transition-state theory on rev-vdW-DF2//r²SCAN+rVV10 gives the reaction MoCp2H2 → C10H11Mo* + H* (by C-H scission; MoCp2H2 = bis(cyclopentadienyl)dihydridomolybdenum) at a full inhibitor layer of aniline (bound by aniline → C6H6N* + ½ H2; 2.7 per nm²) on clean (110) facet of W (1.48 nm² slab cell, gas phase at 10 Pa) (remark: not checked against measurements; an unconfirmed saddle; the inhibitors move aside, over an unknown barrier; with estimated vibrations) a base-10 logarithm of the unimolecular rate constant from the adsorbed state in s⁻¹ at 250 °C of 0.8. transition-state theory on rev-vdW-DF2//r²SCAN+rVV10 gives the reaction Ru(PhEt)(Et-chd) → C16H21Ru* + H* (by C-H scission, and then H2O leaves to the gas, taking the surface's OH with it; Ru(PhEt)(Et-chd) = (1-ethyl-1,4-cyclohexadiene)(ethylbenzene)ruthenium) on w-CoO(0001) with a bridging OH density of 5.7 × 10¹⁴ cm⁻² (Co native oxide model) (1.40 nm² slab cell, gas phase at 10 Pa) (remark: this method missed its lab check on sticking probabilities; a lower path may exist; crowded by its periodic images; this method nearly closes the oxide's gap; with estimated vibrations) a base-10 logarithm of the unimolecular rate constant from the adsorbed state in s⁻¹ at 250 °C of 2.0. transition-state theory on HSE06-D3(BJ)//r²SCAN+rVV10 predicts that the reaction O-H* + GaCl3 → O-GaCl2* + HCl on amorphous Al2O3 with 7.2 OH/nm² (1.11 nm² slab cell, gas phase at 10 Pa) (remark: r2SCAN+rVV10 missed its lab check on sticking probabilities; includes a surface proton's move; one patch of a glass that a learned potential made; other bonds change too; the saddle covers only part of the step; the slab has a lower form) has a base-10 logarithm of the unimolecular rate constant from the adsorbed state in s⁻¹ at 250 °C of -0.2. transition-state theory on optB88-vdW//r²SCAN+rVV10 predicts that the reaction [C6H5N]H* + Ru(EtCp)2 → [C6H5N]Ru(EtCp)* + EtCpH (Ru(EtCp)2 = bis(ethylcyclopentadienyl)ruthenium) at a full inhibitor layer of aniline (bound by aniline → C6H6N* + ½ H2; 3.3 per nm²) on clean (10-10) facet of Ru (0.92 nm² slab cell, gas phase at 10 Pa) (remark: not checked against measurements; a spectator ligand has slipped on or left its metal; an unconfirmed saddle; crowded by its periodic images; its electronic state is in doubt; r2SCAN+rVV10's magnetism here may be an artefact; with estimated vibrations) has a base-10 logarithm of the unimolecular rate constant from the adsorbed state in s⁻¹ at 250 °C of -15.3. transition-state theory on ωB97M-V//r²SCAN+rVV10 gives the reaction O-H* + Si2H6 → O-SiH3* + SiH4 on amorphous HfO2 with 6.7 OH/nm² (1.19 nm² slab cell, gas phase at 10 Pa) (remark: r2SCAN+rVV10 missed its lab check on sticking probabilities; one patch of a glass that a learned potential made; with estimated vibrations) a base-10 logarithm of the unimolecular rate constant from the adsorbed state in s⁻¹ at 250 °C of 0.8. transition-state theory on ωB97M-V//r²SCAN+rVV10 gives the reaction O-H* + SiH2I2 → O-SiHI2* + H2 at a full inhibitor layer of (dimethylamino)trimethylsilane (bound by SiMe3(NMe2) + H* → SiC3H9* + C2H7N; 2.8 per nm²), less one molecule per cell, on amorphous SiO2 with 4.1 OH/nm² (1.45 nm² slab cell, gas phase at 10 Pa) (remark: not checked against measurements; a higher saddle may lie on the way; an unconfirmed saddle; one patch of a glass that a learned potential made; the slab has a lower form; with estimated vibrations) a base-10 logarithm of the unimolecular rate constant from the adsorbed state in s⁻¹ at 400 °C of -1.2. transition-state theory on optB88-vdW//r²SCAN+rVV10 gives the reaction Ru(EtCp)2 → Ru(EtCp)* + EtCp* (Ru(EtCp)2 = bis(ethylcyclopentadienyl)ruthenium) at a full inhibitor layer of 1,2-ethanedithiol (bound by ethanedithiol → C2H5S2* + ½ H2; 6.1 per nm²), less one molecule per cell, on clean (111) facet of Cu (1.48 nm² slab cell, gas phase at 10 Pa) (remark: not checked against measurements; a surface atom is drawn up, over an unknown barrier; from a constrained structure, not a true saddle; the reference layer relaxed to a lower form; with estimated vibrations) a base-10 logarithm of the unimolecular rate constant from the adsorbed state in s⁻¹ at 250 °C of -17.1. transition-state theory on rev-vdW-DF2//r²SCAN+rVV10 predicts that the reaction Hf(NMe2)4 → C8H23HfN4* + H* (by C-H scission, on the surface's metal atoms; Hf(NMe2)4 = tetrakis(dimethylamido)hafnium) at a full inhibitor layer of ethanol (bound by EtOH → C2H5O* + ½ H2; 7.8 per nm²) on distorted cubic TaN(100), bare (1.54 nm² slab cell, gas phase at 10 Pa) (remark: not checked against measurements; from a constrained structure, not a true saddle; its electronic state is in doubt; the ideal slab's distortion is peculiar to this cell; with estimated vibrations) has a base-10 logarithm of the unimolecular rate constant from the adsorbed state in s⁻¹ at 250 °C of -41.8. transition-state theory on optB88-vdW//r²SCAN+rVV10 predicts that the reaction LaCp3 → La(C5H5)2* + C5H5* (LaCp3 = tris(cyclopentadienyl)lanthanum) at a full inhibitor layer of aniline (bound by aniline → C6H6N* + ½ H2; 4.5 per nm²), less one molecule per cell, on clean (100) surface of TiN (1.78 nm² slab cell, gas phase at 10 Pa) (remark: not checked against measurements; from a constrained structure, not a true saddle; its electronic state is in doubt; the inhibitors move aside, over an unknown barrier; with estimated vibrations) has a base-10 logarithm of the unimolecular rate constant from the adsorbed state in s⁻¹ at 250 °C of -38.3. transition-state theory on optB88-vdW//r²SCAN+rVV10 predicts that the reaction Ru(tmm)(CO)3 → Ru(tmm)(CO)2* + CO* (Ru(tmm)(CO)3 = tricarbonyl(trimethylenemethane)ruthenium) on Mo(110), with half a layer of O in threefold hollows (2×1) (1.12 nm² cell, gas at 10 Pa) (remark: r2SCAN+rVV10 missed its lab check on sticking probabilities; a lower, reacted state exists) has a base-10 logarithm of the unimolecular rate constant from the adsorbed state in s⁻¹ at 250 °C of 10.5. transition-state theory on HSE06-D3(BJ)//r²SCAN+rVV10 predicts that the reaction O-H* + Ru(dmbd)(CO)3 → O-Ru(CO)3(dmbd·H)* (Ru(dmbd)(CO)3 = tricarbonyl(2,3-dimethylbutadiene)ruthenium) on amorphous InGaZnO4 with 6.9 OH per nm² (1.16 nm² cell, gas at 10 Pa) (remark: r2SCAN+rVV10 missed its lab check on sticking probabilities; a lower path may exist; one patch of a glass that a learned potential made; the slab has a lower form; with estimated vibrations) has a base-10 logarithm of the unimolecular rate constant from the adsorbed state in s⁻¹ at 250 °C of -5.0. transition-state theory on optB88-vdW//r²SCAN+rVV10 gives the reaction Hf(NMe2)4 → C8H23HfN4* + H* (by C-H scission; Hf(NMe2)4 = tetrakis(dimethylamido)hafnium) at a full inhibitor layer of butanethiol (bound by BuSH → C4H9S* + H*; 2.5 per nm²), less one molecule per cell, on clean (100) surface of TiC (1.21 nm² slab cell, gas phase at 10 Pa) (remark: not checked against measurements; crowded by its periodic images; with estimated vibrations) a base-10 logarithm of the unimolecular rate constant from the adsorbed state in s⁻¹ at 250 °C of -5.9. transition-state theory on ωB97M-V//r²SCAN+rVV10 predicts that the reaction Si-H* + Ru(tmm)(CO)3 → Si-Ru(CO)3(tmm·H)* (Ru(tmm)(CO)3 = tricarbonyl(trimethylenemethane)ruthenium) on β-Si3N4(0001) with 6.0 Si-H and 6.0 NH per nm² (1.50 nm² cell, gas at 10 Pa) (remark: r2SCAN+rVV10 missed its lab check on sticking probabilities; from a constrained structure, not a true saddle; with estimated vibrations) has a base-10 logarithm of the unimolecular rate constant from the adsorbed state in s⁻¹ at 250 °C of -14.4. transition-state theory on HSE06-D3(BJ)//r²SCAN+rVV10 gives the reaction MoO2Cl2 → MoO2Cl2* (in which the surface's Ge-Si bond parts) on hydrogen-passivated Si0.5Ge0.5(100)-(2×1) surface with a single H on every dimer atom (1.22 nm² slab cell, gas phase at 10 Pa) (remark: r2SCAN+rVV10 missed its lab check on sticking probabilities; a spin crossing wasn't calculated; one random arrangement of the alloy; with estimated vibrations) a base-10 logarithm of the unimolecular rate constant from the adsorbed state in s⁻¹ at 250 °C of 3.0. transition-state theory on HSE06-D3(BJ)//r²SCAN+rVV10 predicts that the reaction N-H* + RuO4 → N-RuO3(OH)* on Si(100)-(2×1), with one NH2 and one H on each dimer, and every NH2 on the same side of the row (1.18 nm² cell, gas at 10 Pa) (remark: r2SCAN+rVV10 missed its lab check on sticking probabilities; a lower, reacted state exists; an electron probably moves on adsorption; its electronic state is in doubt; with estimated vibrations) has a base-10 logarithm of the unimolecular rate constant from the adsorbed state in s⁻¹ at 250 °C of 3.6. transition-state theory on HSE06-D3(BJ)//r²SCAN+rVV10 gives the reaction Ru(cymene)(chd·H)* + H2 → RuH(cymene)(chd·H)* + H* (with that H on an atom that held the fragment) on O-Ru(cymene)(chd·H)*-decorated amorphous Ta2O5 (4.7 OH per nm²), made by O-H* + Ru(cymene)(chd) → O-Ru(cymene)(chd·H)* (1.27 nm² slab cell, gas phase at 10 Pa) (remark: not checked against measurements; a lower path may exist; one patch of a glass that a learned potential made; the slab has a lower form; with estimated vibrations) a base-10 logarithm of the unimolecular rate constant from the adsorbed state in s⁻¹ at 250 °C of 1.9.